Simulation summary

* Sc₂HfC₂I [No. 194]: r2SCAN meta-GGA average volume per atom 16.5 Å³/atom